Calculated properties

Compound, Space group, Theory, Elastic shear modulus [GPa], Young modulus [GPa]
Sr2O2F2, C2/m, r2SCAN, 34, 89
ZrBa6O8, Fm-3m, r2SCAN, 41, 106
Al8Cr4Er, I4/mmm, PBEsol, 85, 200
ZrPbO4, P2/c, PBEsol, 56, 149
InPd4Mn2Sb, R-3m, r2SCAN, 28, 77
cubic perovskite VBaO3, -, r2SCAN, 109, 274
Sc2YN3, P-3m1, r²SCAN+rVV10, 150, 360
Cr3Si-type SnMo3, -, r2SCAN, 112, 288
gadolinium scandate (GdScO3), Pnma, r2SCAN, 89, 228
chalcopyrite MgSiP2, I-42d, r²SCAN+rVV10, 37, 96
Zr2TiC2, C2/m, r2SCAN, 110, 269
Y5Mg24, I-43m, PBEsol, 22, 55